## CuAlSiTe4 (I-4)
HSE06 results
volume: 29.8 Å³/atom